formula  space group  functional  volume [Å³ per atom]
Rb2AgAuI6  P21/c  r²SCAN+rVV10  39.2